Calculations on P2S3Sc6 (space group C2/m, No. 12) with r2SCAN yield an energy width ΔE of the hyperbolic window of 0.00 eV and an average imaginary part of the interband relative permittivity (800–2500 nm) of 28.